HSE06@PBE gives a 2D form of GaIn$_{2}$Te$_{3}$ an electron affinity χ of 3.46 eV. HSE06@PBE predicts that a sheet of AgNbCl6 (on the lattice of NaNbCl6) has an electron affinity χ of 4.68 eV.